{"formula": "Ce2SnO2", "sg": "I4/mmm", "xc": "r²SCAN", "mass per unit volume [g/cc]": 6.66, "energy above the convex hull of competing phases [meV/atom]": -56, "E_coh [eV/atom]": 6.12, "density of states at the Fermi level [per eV per atom]": 0.46}
{"formula": "SbAsSe3", "sg": "Pnma", "xc": "r2SCAN+rVV10", "enthalpy of formation [eV/atom]": -0.2}